Crystal; Symmetry; System; Functional; Result
FeNi; -; (001) slab, thickness ≈ 9 Å, indexed as {110} in the underlying cubic cell, Ru substituted for the outermost Fe; r2SCAN meta-GGA; "DOS near E_F (about ±0.2 eV) 0.898 states/eV per atom; spin polarisation of the electronic states near the Fermi level -65.80 %; maximum site-projected spin moment 3.067 Bohr magnetons"
C3Ge2Pb; P3m1, trigonal; two-dimensional structure, 2-layer; rev-vdW-DF2; DOS near E_F (about ±0.2 eV) 0.174 states/eV per atom
(10-10)-oriented C2NbSi surface; P63mc, hexagonal; 13.7 Å thick; r2SCAN meta-GGA; DOS near E_F (about ±0.2 eV) 0.319 states/eV per atom
(11-20)-oriented HfN2W surface; P-6m2, hexagonal; 7.3 Å thick; DFT (PBE); DOS near E_F (about ±0.2 eV) 0.546 states/eV per atom